Simulation summary

YCuTeS (space group P21/c) / DFT (r2SCAN) / volume per atom 21.8 Å^3/atom
HoPO4 (space group I41/amd) / r²SCAN shifted to the HSE06 gap / RI at 589 nm (polarization ⊥ c) 1.72 / refractive index at 589 nm for light polarized along c 1.80